Calculated properties

We ran HSE06 hybrid DFT on rock-salt zinc sulfide and found that its calculated bandgap is 0.71 eV. As measured, ZnS (phase not stated) has a band gap of 3.66 eV (300 K, direct). We ran HSE06 hybrid DFT on a (112̄0)-oriented surface of trigonal InAl₂NAs₂ (P3m1) (5.8 Å thick film) and found that its calculated bandgap is 1.46 eV.